With r²SCAN, we obtain for Fe2Pt3Ni7 in C2/m a longitudinal wave speed c_L in a polycrystal of 5.307 km s⁻¹, a transverse elastic wave velocity in the polycrystal of 2.863 km s⁻¹ and a Debye temperature from elastic constants of 414.1 K.